{"compound": "TiRu5Si4", "space_group": "P4/mmm", "method": "HSEsol", "mean atomic volume [Å³/atom]": 12}
{"compound": "Nb4 Ru1", "space_group": "Fmmm, orthorhombic", "method": "HSE06", "electronic density of states near the Fermi level (within about 0.2 eV) [states/eV per atom]": 0.823}
{"compound": "ZnHgSnGeP4", "space_group": "I-4", "method": "PBEsol", "elastic tensor component C33 [GPa]": 108.4, "elastic tensor component C44 [GPa]": 52.50, "frequency of the highest optical mode at Γ in the computed cell [cm^-1]": 372.4, "mixing energy relative to Hg2SnGeP4 and Zn2SnGeP4 in the I-4 structure [meV per atom]": -3.473, "ν_H": 0.272, "longitudinal wave velocity of the polycrystalline aggregate [km/s]": 4.844}
{"compound": "H", "space_group": "Pa-3, cubic", "method": "PBEsol+D3", "remark": "doubtful: the pseudopotential, basis or grid may have caused an error", "mean atomic volume [Å³/atom]": 8}
{"compound": "Ag2 La1 Sb2 Sr1", "space_group": "P-3m1, trigonal", "method": "OFR2", "remark": "doubtful: it includes the strain energy of another functional's geometry", "heat of formation [eV per atom]": -0.8}
{"compound": "Al1 B1 P2", "space_group": "R3m, rhombohedral", "system": "under +1.2% shear between [1-100] and [0001]", "method": "B3LYP", "calculated minimum direct energy gap [eV]": 2.870}
{"compound": "Ni3 Ti2", "space_group": "C2/m, monoclinic", "method": "r2SCAN", "heat of formation [eV per atom]": -0.4}
{"compound": "BaCaAs2", "space_group": "P-6m2", "method": "SevenNet-0 (machine-learned potential)", "VRH shear modulus G [GPa]": 16.72, "Young's modulus E in the Hill approximation [GPa]": 43.64, "elastic tensor component C11 [GPa]": 59.42, "elastic tensor component C12 [GPa]": 27.62, "elastic tensor component C13 [GPa]": 26.37, "elastic tensor component C33 [GPa]": 56.08}
{"compound": "chalcopyrite CuBS2", "method": "PET-OMAD-S (machine-learned potential)", "bulk modulus [GPa]": 122}
{"compound": "Ag1 Ni2 Pd1 Sn2", "space_group": "Cmmm, orthorhombic", "method": "HSE06", "mean atomic volume [Å³/atom]": 18}
{"compound": "NbWCr2", "space_group": "Fm-3m", "system": "on the lattice of VWCr2", "method": "LDA", "electronic density of states near the Fermi level (within about 0.2 eV) [states/eV per atom]": 0.593, "average v_F [10⁵ m/s]": 5.474, "maximum local spin moment [μ_B]": 0.000}
{"compound": "Mo1 Ta2 W4", "space_group": "R-3m, rhombohedral", "system": "+1.6% [0001] uniaxial strain", "method": "PBEsol", "calculated bandgap energy [eV]": 0.0}
{"compound": "B2 In1 Lu1 O6", "space_group": "R-3, rhombohedral", "method": "r2SCAN", "minimum optical phonon frequency ω_min at the Γ point (imaginary modes negative) [cm^-1]": 124.6, "average electronic part of the relative permittivity": 3.344, "long-wavelength index of refraction (isotropic average)": 1.829, "optical birefringence (extraordinary minus ordinary)": -0.092}
{"compound": "Zr2Nb2CoIrSi4", "space_group": "C222", "method": "PBEsol+DMFT", "calculated bandgap energy [eV]": 0.0}
{"compound": "Mg1 Pt5", "space_group": "Cmmm, orthorhombic", "system": "+1.5% [100] uniaxial strain", "method": "PET-OMAD-S (machine-learned potential)", "total energy per atom referenced to zero strain [meV per atom]": 1.705, "σ (uniaxial, tension positive) [GPa]": 2.455}
{"compound": "Pt3 V1 Zn2", "space_group": "P4/mmm, tetragonal", "method": "PBEsol+DMFT", "largest persistent d-electron local moment in the paramagnet [μ_B]": 0.481, "largest unscreened (instantaneous) d-shell local moment [μ_B]": 1.981, "effective mass enhancement": 1.282}
{"compound": "As4 B4 In1 N1", "space_group": "R3m, rhombohedral", "system": "biaxially strained by -2.4% in the (10-10) plane", "method": "r2SCAN", "calculated minimum direct energy gap [eV]": 0.515}
{"compound": "ordered Sn0.5Si0.5O2", "space_group": "Cmmm, orthorhombic", "system": "under +1.5% shear between [001] and [010]", "method": "PET-OMat-S (machine-learned potential)", "orientation-averaged phonon thermal conductivity at 300 K [W m⁻¹ K⁻¹]": 22.96, "average lattice thermal conductivity of the isotopically pure crystal at 300 K [W m⁻¹ K⁻¹]": 23.75}
{"compound": "Sc3In3YN7", "space_group": "R3m", "method": "r2SCAN", "directionally averaged hole effective mass (harmonic mean) [m₀]": 0.458}
{"compound": "WMoIrRh", "space_group": "Pmmm", "method": "r2SCAN", "mean atomic volume [Å³/atom]": 15}
{"compound": "ordered In0.6Al0.4As0.4Sb0.6", "space_group": "R3m, rhombohedral", "method": "SOGGA11", "remark": "without LO-TO splitting", "top zone-centre optical mode [cm^-1]": 327}
{"compound": "Al1 Cd1 Sb1 Se1", "space_group": "R3m, rhombohedral", "method": "r2SCAN", "minimum optical phonon frequency ω_min at the Γ point (imaginary modes negative) [cm^-1]": 44.60}
{"compound": "Au1 La1 O2 S1", "space_group": "P21, monoclinic", "system": "biaxially strained by -3.6% in the (001) plane", "method": "r2SCAN", "minimum optical phonon frequency ω_min at the Γ point (imaginary modes negative) [cm^-1]": 43.26}
{"compound": "Ca1 O6 Si1 Te1", "space_group": "P-6c2, hexagonal", "system": "+1.5% [0001] uniaxial strain", "method": "PBEsol", "total energy per atom referenced to zero strain [meV per atom]": 1.214, "σ (uniaxial, tension positive) [GPa]": 2.155}
{"compound": "Ta7Pt", "space_group": "I4/mmm", "method": "OFR2", "electronic density of states near the Fermi level (within about 0.2 eV) [states/eV per atom]": 0.705}
{"compound": "O2 W1", "space_group": "R3m, rhombohedral", "method": "LDA", "calculated minimum direct energy gap [eV]": 1.517}
{"compound": "Ge1 Hf1 O4", "space_group": "Pmn21, orthorhombic", "method": "r2SCAN", "m_e* [m₀]": 0.39}
{"compound": "Mg2 O6 Sr1 Te1", "space_group": "R-3, rhombohedral", "method": "DD-RSH-CAM", "calculated minimum direct energy gap [eV]": 7.293}
{"compound": "La1 O4 Sr1", "space_group": "Cm, monoclinic", "method": "HSEsol", "calculated bandgap energy [eV]": 0.0}
{"compound": "Zr3SeS5", "space_group": "R3", "system": "+1% biaxial strain in the (0001) plane, other dimensions held", "method": "rVV10", "minimum optical phonon frequency ω_min at the Γ point (imaginary modes negative) [cm^-1]": 57.96}
{"compound": "As1 Ba1 Li1", "space_group": "P63/mmc, hexagonal", "method": "evGW0@r²SCAN", "calculated bandgap energy [eV]": 1.6}
{"compound": "Re1 Si1 Zr1", "space_group": "P-62m, hexagonal", "method": "PBEsol", "intrinsic resistivity at 300 K [μΩ-cm]": 44}